crystal	case	method	remark	result
a free-standing (101) film of 8 cation layers cut from polar orthorhombic (Pca21) ZrO2	polar axis c, with 1 × (O²⁻ added on the positive face and O²⁻ taken off on the negative face) per 37 Å² cell	r2SCAN+rVV10	not checked against measurements	mean nearest-neighbor cation–anion distance in cation layer 1 from the polarization's positive face 2.024 Å; mean nearest-neighbor cation–anion distance in cation layer 2 from the polarization's positive face 2.143 Å; mean nearest-neighbor cation–anion distance in cation layer 3 from the polarization's positive face 2.182 Å; mean nearest-neighbor cation–anion distance in cation layer 4 from the polarization's positive face 2.183 Å; mean nearest-neighbor cation–anion distance in cation layer 5 from the polarization's positive face 2.157 Å; mean nearest-neighbor cation–anion distance in cation layer 6 from the polarization's positive face 2.146 Å
isolated slab with 6 metal-atom layers built from bulk antipolar Pbca Hf0.5Zr0.5O2 in the (001) orientation	Miller indices referred to a 10.0 × 5.2 × 5.1 Å cell, alternating Hf and Zr planes, under -1.5% biaxial strain, clean surfaces	r2SCAN+rVV10	not checked against measurements	average bond distance in metal layer 1 counting inward from the surface (mean of top and bottom) 2.077 Å; average bond distance in metal layer 2 counting inward from the surface (mean of top and bottom) 2.125 Å; average bond distance in metal layer 3 counting inward from the surface (mean of top and bottom) 2.128 Å